DFT results

With LDA, we obtain for a (11-20) film of TiV2C2 (roughly 7 angstroms thick, using the ordered phase's crystallographic axes, outermost titanium atoms replaced by molybdenum) a magnetic moment of 0.04 μB/atom.

Calculations on the (001) surface of CeO in Fm-3m (9.8 Å film) with r2SCAN yield a work function of 2.36 eV.

With HSE06, we obtain for a Br-on-O substitution (BrO) (next to 1 Cr) in In2CrTeO8 in #65 (1-in-16 replacement) (remark: doubtful: the cell isn't fully relaxed) a theoretical widest gap near the Fermi level of 1.623 eV, a theoretical gap between filled and empty levels of 1.623 eV, a net spin moment of the cell of 5 μB and a largest spin moment on one atom of 2.466 μB.

With vdW-DF2, we obtain for a Sr-on-Y substitution (SrY) in YAg2Si2 in #139 (1-in-5 replacement) a density of states within about 0.4 eV of the Fermi level of 0.248 states/eV per atom.

Calculations on the (001) surface of PdBiSe in P213 (12.8 Å film) with PBEsol yield a work function of 4.49 eV.

Calculations on a (010)-oriented MoSi3C4 surface in #8 (6.1 Å thin film) with LDA (remark: doubtful: it includes the strain energy of another functional's geometry) yield a surface energy of 2.46 J/m2.

Calculations on a Te-on-Br substitution (TeBr) in KIBr2 in #166 (1-in-14 replacement) with LDA (remark: doubtful: it includes the strain energy of another functional's geometry) yield a substitution energy of 1.30 eV.

With r2SCAN+D3(BJ)-ATM, we obtain for the (10-11) surface of Pt4Ag in R-3m (7.2 Å film) a work function of 5.52 eV.